DFT results

We ran r²SCAN+rVV10 with HSE06 band edges on the YCuO2 (10-10)/SrH2 (100) heterojunction and found that its valence offset (film less substrate) is 0.0500 eV and its conduction offset (film less substrate) is -0.232 eV.

When R-3m KLuS2(0001) on R-3m CdCN2(01-12) is calculated with r²SCAN+rVV10 with HSE06 band edges, the valence offset (film less substrate) is 2.54 eV and the conduction offset (film less substrate) is 2.22 eV.

We ran r²SCAN+rVV10 with HSE06 band edges on I41/a CaWO4(001) on P-4m2 Si3Ge(112) [diamond structure (110)] and found that its valence offset (film less substrate) is -4.70 eV and its conduction offset (film less substrate) is 0.0597 eV.

We ran r²SCAN+rVV10 with HSE06 band edges on the Ca3BiN (110)/Ca3SnO (110) heterojunction and found that its valence offset (film less substrate) is -0.432 eV and its conduction offset (film less substrate) is 0.0360 eV.

We ran r²SCAN+rVV10 with HSE06 band edges on the cubic CdS (110)/LaSF (101) heterojunction, lattice match 4 and found that its valence offset (film less substrate) is 0.179 eV and its conduction offset (film less substrate) is -0.0642 eV.

When Fd-3m La2Hf2O7(110) on Ibam Ba2ZnSb2(110), fit 2 is calculated with r²SCAN+rVV10 with HSE06 band edges, the valence offset (film less substrate) is -4.07 eV and the conduction offset (film less substrate) is 1.22 eV.

We ran r²SCAN+rVV10 with HSE06 band edges on the LaSF (101)/tetragonal BaTiO3 (100) heterojunction, lattice match 2 and found that its valence offset (film less substrate) is 0.916 eV and its conduction offset (film less substrate) is -0.0155 eV.

When the PrOI (001)/InP (100) heterojunction is calculated with r²SCAN+rVV10 with HSE06 band edges (remark: 4f levels left out), the valence offset (film less substrate) is -2.09 eV and the conduction offset (film less substrate) is 0.849 eV.